Ni$_3$La$_4$CO$_7$ (Cmme), close pair
functional: r2SCAN
closest separation of the C atom pair: 2.795 angstrom

Al$_2$Mo$_2$B$_7$C (P1), middle pair
functional: r2SCAN
closest separation of the C atom pair: 2.921 angstrom